DFT results

We ran HISS on aluminum-site mercury in wurtzite aluminum nitride (net magnetization 2 μB (q = +1), 1 μB (q = 0)) (remark: such values missed their lab check) and found that its spectral width of the emission at T = 0 K (e⁻ capture, initial q = +1) is 0.45 eV.
We ran r²SCAN+rVV10 on reconstructed fluorinated β-Ga<sub>2</sub>O<sub>3</sub>(010) with terminal and bridging F after adsorption of 5.8 HF/nm² (A = 1.37 nm² per surface cell) (remark: a rebuilt layer, which a real surface needn't reach) and found that its E<sub>VBM</sub> − E<sub>vac</sub> for the upper half of the slab is -7.71 eV and its E<sub>CBM</sub> − E<sub>vac</sub> for the slab's top half is -4.34 eV.
We ran rev-vdW-DF2 on Ni(CO)<sub>3</sub> on Ni/Si-terminated NiSi(111) with 5.2 preadsorbed Si atoms per nm² (lateral cell area: 1.16 nm²) and found that its shortest adsorbate-to-substrate Ni–Si bond distance is 2.33 Å, its max. Ni-C bond length (adsorbate) is 1.82 Å and its d_C–O of the adsorbed species is 1.15 Å.
When the O<sub>2</sub> interstitial in amorphous InGaZnO<sub>4</sub> with a low mass density of 4.75 g cm⁻³ (charge -1, as a superoxide ion, with O bonded to Zn at 2.11 Å, and O bonded to In at 2.20 Å) is calculated with DFT (r2SCAN) (remark: a learned potential made the glass), the d(O–O) is 1.325 Å, the largest harmonic vibrational wavenumber with only the defect atoms free to move is 1168 cm⁻¹ and the mean Bader atomic charge Q<sub>B</sub> of the specified O atoms is -0.38 e.
When an O atom (in C7H12HfNO; bonded to H and Hf; accepting an H bond from O, donating an H bond to O) of the adsorbed product of the step O-Hf(C5H5)(NMe2)2* + H2O → O-Hf(C5H5)(NMe2)(OH)* + HNMe2 (earlier: HfCp(NMe2)3 binds at O-H and loses NMe2 as HNMe2) on OH-terminated α-cristobalite SiO<sub>2</sub>(101) bearing 4.9 single Si–OH groups per square nanometer (at a coverage of 0.61/nm²) is calculated with r²SCAN ΔSCF on r²SCAN+rVV10 geometries (remark: not checked against measurements; the product may have lower forms), the O 1s XPS peak shift in binding energy, referenced to O with 2 bonded H neighbours in H<sub>2</sub>O vapour is -2.61 eV, the O 1s BE shift, initial-state part (reference: O bonded to 2 H in gas-phase H<sub>2</sub>O) is 0.27 eV and the final-state effect on the O 1s core-electron binding energy shift from O bonded to 2 H in gaseous H<sub>2</sub>O is -2.88 eV.
We ran ωB97M-V/C-PCM//B3LYP-D4 with no outer waters on the formation of [Ba(NO<sub>3</sub>)(H<sub>2</sub>O)<sub>8</sub>]⁺ from [Ba(H<sub>2</sub>O)<sub>9</sub>]²⁺ and NO<sub>3</sub>⁻ with release of H<sub>2</sub>O in aqueous solution (ligand, in any protonation state: nitrate) (remark: the same calculation in ωB97M-V/SMD missed its lab check) and found that its log10 of the association constant at 25 °C is 0.5.
When the splitting of SiFCH<sub>3</sub>* into CH<sub>3</sub>* and SiF* on the tetragonal WSi<sub>2</sub>(112) surface with silicon as the outermost layer is calculated with harmonic transition-state theory on optB88-vdW//rev-vdW-DF2 (remark: the same calculation in rev-vdW-DF2 missed its lab check on barriers), the log10 of the forward rate constant in s⁻¹ at 200 °C is -1.4, the log10 of the forward rate constant in s⁻¹ at 300 °C is 1.1 and the log10 of the forward rate constant in s⁻¹ at 400 °C is 2.8.
We ran HSE06-D3(BJ) on r²SCAN+rVV10 geometries on one molecule of H<sub>2</sub>S on a freestanding graphene monolayer missing one six-membered ring, with one hydrogen atom on each of the 6 pore-edge atoms (remark: r2SCAN+rVV10 missed its lab check on the few such cases measured) and found that its energy of physisorption (negative if energetically favourable) is -0.330 eV.
We ran r²SCAN + Boltzmann transport with a constant mean free path on BaOs<sub>2</sub>P<sub>2</sub> [I4/mmm, no. 139] (cell and coordinates from the r²SCAN meta-GGA) (remark: this method missed its lab check; so anisotropic that a polycrystal's value can lie far from the mean) and found that its initial slope dρ_H/dB of the ordinary Hall resistivity for B ∥ a at 295 K (negative if electron-like) is 3.47 ×10⁻¹⁰ m³/C, its ordinary Hall coefficient R<sub>0</sub> in the low-field limit (T = 295 K, H ∥ c, negative for electrons) is -0.662 ×10⁻¹⁰ m³/C and its low-field ordinary Hall constant at 295 K, averaged over field directions (positive if hole-like) is 2.09 ×10⁻¹⁰ m³/C.
When a Si atom (in Cl3Si; bonded to 3 Cl, and to N of the surface) of the adsorbed product of the step N-H* + SiCl4 → N-SiCl3* + HCl on β-Si3N4(0001) with 6.0 NH2 and 6.0 NH per nm² (coverage 0.67 per nm²) is calculated with r²SCAN+rVV10 (remark: the product may have lower forms), the d(Si–Cl) is 2.05 Å, the Si–N bond length to the surface is 1.66 Å and the z coordinate relative to the highest non-hydrogen atom of the slab without adsorbate is 1.6 Å.
When an O atom (bonded to 2 Si at 1.63 to 1.64 Å with an angle of 125°; 3.1 Å from the defect's centre; 2.6 Å into the amorphous SiO2 from the interface at the Si face (0001) of 4H-SiC) at a Si dangling bond (backed by three C) with added F (charge 0; 0.1 Å into the 4H-SiC from the interface at the Si face (0001) of 4H-SiC) in a stack of 4H-SiC/SiO<sub>2</sub> heterostructure formed on the polar faces (model no. 2) is calculated with hybrid DFT (HSE06) (remark: one small model of the interface), the ground-state intrinsic atomic orbital (IAO) charge on the oxygen atom is -0.91 e.
When a surface F atom (bonded to Zr of the adsorbate; 0.3 Å below the adsorbate-free surface's top heavy atom) beside reacted ZrCl4 (split into Cl3FZr (with F from the slab, on F) and Cl (on Si)) on Si(100)-(2×1) with the dangling bond of every dimer atom saturated by one F (at a coverage of 0.85/nm²) is calculated with r²SCAN on r²SCAN+rVV10 geometries (remark: other products may be lower), the ground-state Bader charge of F is -0.72 e and the F Bader charge (core-hole state, incl. hole charge) is 0.00 e.
When the coincidence interface of Mo(110) with N-terminated wurtzite AlN(000-1) (matched at 6:5 surface cells, rotated by 19.5°, AlN strained by 1.4% and -0.6%) is calculated with DFT (PBEsol) (remark: the same calculation in r2SCAN missed its lab check; an idealized interface), the interfacial work of adhesion is 4.54 J/m^2.
We ran ωB97M-V//ωB97X-D3(BJ) on the unimolecular decomposition TaOBr⁻ → O⁻ + TaBr in vacuum (remark: not checked against measurements; a ground state's spin is unsure) and found that its dissociation energy at 0 K is 8.22 eV.
When the gas-phase ion-pair formation e⁻ + SeEtCl → SeCl⁻ + C2H5⁺ + e⁻ is calculated with ωB97M-V//ωB97X-D3(BJ) (remark: not checked against measurements), the reaction threshold energy from thermochemistry at 0 K is 8.17 eV.
When tungsten in an interstitial position in LiNbO3-type lithium tantalate is calculated with DFT (r2SCAN) (remark: the guest may have taken a host atom's site), the shortest W–O bond length, q = +6 is 1.84 Å, the shortest W–O bond length, q = +5 is 1.85 Å, the shortest W–O bond length, q = +4 is 1.96 Å, the shortest W–O bond length, q = +3 is 2.08 Å and the shortest W–O bond length, q = +2 is 2.11 Å.
When the gas-phase reaction Ru(tmm)(CO)2 + Si(OH)(NH2)3 → RuH(OSi(NH2)3)(tmm)(CO)2 (second reactant: a molecular model of a silanol on nitride; surface modeled: silicon nitride; tmm: trimethylenemethane) is calculated with transition-state theory with Eckart tunneling on r²SCAN-D4//ωB97X-D3(BJ) (remark: not checked against measurements; in ωB97M-V at 300 °C it's limited by the product's own Gibbs energy, so only an upper bound; the pair has a much lower bound form, so the molecule may stay on the site instead; the new group bends back onto the metal, which a surface may not allow; a species has a lower, rearranged form; needs a change of spin, so may be far slower; a species is a high-lying triplet, not what would really form), the singlet-channel log₁₀[k<sub>∞</sub>(100 °C)/(cm³ molecule⁻¹ s⁻¹)] is -25.1, the singlet-channel log₁₀[k<sub>∞</sub>(200 °C)/(cm³ molecule⁻¹ s⁻¹)] is -23.2, the singlet-channel log₁₀[k<sub>∞</sub>(300 °C)/(cm³ molecule⁻¹ s⁻¹)] is -21.9 and the singlet-channel log₁₀[k<sub>∞</sub>(400 °C)/(cm³ molecule⁻¹ s⁻¹)] is -21.0.
We ran harmonic transition-state theory on RPBE//rev-vdW-DF2 on the surface reaction HF(ads) → F(ads) + H(ads) on N/Ti-terminated TiN(100) (remark: no saddle, as the path falls straight to the products; a reactant or product has no intact minimum) and found that its log10(k<sub>rev</sub>/s⁻¹) at 300 °C, per site at unit coverages is 4.3.
We ran PBE0-D3(BJ) on gaseous HfCl4(OMe2) and found that its shortest Hf–Cl bond distance between the central atom and a ligand is 2.324 Å, its maximum Hf-Cl distance between the central atom and its ligands is 2.348 Å, its coordination bond length Hf-O, central atom to ligand is 2.354 Å, its q<sub>IAO</sub> of the central Hf is 1.24 e and its central-atom Hf charge from Bader charge analysis is 2.49 e.
When the gas-phase dissociation CBrI3 → CBrI2 + I is calculated with PBE0-D3(BJ)//ωB97X-D3(BJ) (remark: not checked against measurements), the D_0 is 1.52 eV.
When the gas-phase reaction ScCp2Et → ScCp2 + Et is calculated with PBE0-D3(BJ) (remark: not checked against measurements), the bond strength as the dissociation enthalpy at T = 298 K is 234.4 kJ/mol and the ΔS of reaction at T = 298 K and p = 1 bar is 207 J/(mol K).
We ran optB88-vdW//rev-vdW-DF2 on the decomposition of adsorbed Ti(CH<sub>3</sub>CH(CH<sub>2</sub>)CH<sub>3</sub>)F<sub>3</sub> to adsorbed TiF<sub>3</sub> and CH<sub>3</sub>CH(CH<sub>2</sub>)CH<sub>3</sub> on the aluminum-terminated (110) surface of γ-TiAl (remark: the same calculation in rev-vdW-DF2 missed its lab check) and found that its activation energy from the adsorbed reactant is 0.99 eV.
When the band of the O-H stretch of weakly hydrogen-bonded OH bonded to two Al (3 modes per cell) at the reacting site after the step O-H* + MoCl5 → O-MoCl4* + HCl on hydroxylated α-Al<sub>2</sub>O<sub>3</sub>(0001) (15.3 bridging OH/nm²) (A<sub>cell</sub> = 1.4 nm²) is calculated with r²SCAN+rVV10 (remark: such values missed their lab check in r2SCAN+rVV10; the product may have lower forms), the intensity-weighted band centre (harmonic) is 3729 cm⁻¹ and the harmonic band position after H → D exchange is 2716 cm⁻¹.
When dissociation of adsorbed Ru(CH<sub>3</sub>NC(CH<sub>3</sub>)NCH<sub>2</sub>) into Ru* and CH<sub>3</sub>NC(CH<sub>3</sub>)NCH<sub>2</sub>* on Ru(10-11) is calculated with harmonic transition-state theory on r²SCAN+rVV10//rev-vdW-DF2 (remark: the same calculation in rev-vdW-DF2 missed its lab check on barriers; an earlier saddle may be higher), the log10 of the forward rate constant in s⁻¹ at 200 °C is 7.5, the log10 of the forward rate constant in s⁻¹ at 300 °C is 8.3, the log10 of the forward rate constant in s⁻¹ at 400 °C is 8.9 and the log10(k<sub>rev</sub>/s⁻¹) at 300 °C, per site at unit coverages is 4.5.